{"compound": "Sc-doped wurtzite GaN with Sc on 25% of cation sites", "system": "(0001) film, -2% biaxial strain, Ga36Sc12N48 SQS cell, homogeneous polarization switching via the h-BN-like structure", "method": "DFT (PBEsol)", "remark": "not checked against measurements", "ferroelectric switching barrier [meV per formula unit]": 482.2, "ΔE(reversed − initial), same dopant site occupancy [meV per formula unit]": 1.3}
{"compound": "phi-AgIn2", "space_group": "No. 140", "method": "r²SCAN + Boltzmann transport", "remark": "this method missed its lab check", "electrical resistivity due to phonon scattering at 295 K, current along a [uOhm cm]": 12.5, "ρph along the c axis at 295 K [uOhm cm]": 13.8, "ρph,avg at 295 K (average over directions) [uOhm cm]": 12.9}
{"compound": "F⁻-induced rupture of the Ge–Ge bond in the model SiGe cluster Ge(SiH3)2(OH)-GeH3 in water", "system": "3 extra explicit H2O, [etchant] = 1 M, direct route, no adduct", "method": "B3LYP-D4/C-PCM", "remark": "this method missed its lab check; ωB97M-V's barriers for Ge and SiGe are far above those from measured etch rates", "ΔG at 25 °C from the lower to the upper of the two points defining the ωB97M-V barrier [kJ/mol]": 133.9}
{"compound": "Si–C bond cleavage in the SiC or SiCO cluster model Si(OH)2F-CH2SiH3 by HF in aqueous solution", "system": "extra explicit waters: 3, etchant: 1 M, mechanism: associative, path: alternative to the lowest found", "method": "ωB97M-V/SMD//B3LYP-D4", "remark": "this method missed its lab check", "effective activation Gibbs energy at 25 °C (maximum rise above the lowest preceding minimum, reactants included) [kJ/mol]": 153.3}
{"compound": "quartz (silica)", "space_group": "No. 154", "system": "Hg(Si), global-minimum configuration found for each charge state", "method": "hybrid DFT (HSE06)", "remark": "not checked against measurements", "trace of the relaxation volume tensor for q = -1, EF at the VBM [Å3]": 23.3, "ΔV_rel (q = -1, EF = EC) [Å3]": 6.5}
{"compound": "otherwise H-covered (11-20) surface of 4H-SiC", "system": "reaction H2O(g) → OH* + H* (dissociative adsorption; OH goes to the Si atom and H to the C atom) at two bonded surface atoms (bare Si and bare C), surface cell area 1.07 nm²", "method": "r²SCAN+rVV10", "Bader partial charge of the reacting carbon atom at the transition state [e]": -2.76, "Bader partial charge of the reacting silicon atom at the transition state [e]": 2.96, "Bader partial charge of the reacting oxygen atom at the transition state [e]": -1.31, "Bader partial charge of the reacting hydrogen atom at the transition state [e]": 0.57}
{"compound": "gas-phase reaction Mo(NtBu)2(OtBu)2 → Mo(NtBu)2(OH)(OtBu) + Me2C=CH2", "method": "transition-state theory on r²SCAN-D4//ωB97M-V", "remark": "not checked against measurements", "decadic logarithm of k∞ in s⁻¹ at a temperature of 200 °C": -8.2, "decadic logarithm of k∞ in s⁻¹ at a temperature of 300 °C": -4.3, "decadic logarithm of k∞ in s⁻¹ at a temperature of 400 °C": -1.5}
{"compound": "antiparallel bilayer of GaS on H-MoTe2 in AbA BaaB stacking", "system": "registry given bottom first, anions in caps, strained to a shared lattice constant a", "method": "DFT (LDA)", "remark": "not checked against measurements", "interlayer separation measured between the facing planes of atoms [Å]": 3.203, "out-of-plane potential difference (top minus bottom, in vacuum) [mV]": -0.1, "interlayer shear mode (SM) frequency for rigid layers [cm^-1]": 17.3, "rigid-layer compressional mode frequency [cm^-1]": 28.9}